Computed values

[HSE12] MgMn2F6 (space group R-3), (0001) surface, 20.3 Å film (remark: doubtful: the cell's symmetry or starting geometry may have kept it from a lower structure): E_vac − E_CBM = 3.7 eV
[SOGGA] Na2CsF3(010) surface (space group Immm, No. 71), 11.4 Å thick: E_vac − E_CBM = 1.0 eV
[DFT (LDA)] dittmarite-type KH2NiPO5(100) surface, 11.0 Å thick: E_vac − E_CBM = 4.4 eV
[r2SCAN+D3(BJ)] SnP2O6F2 (space group P-3, No. 147), atomically thin sheet, 2-layer: E_vac − E_CBM = 3.5 eV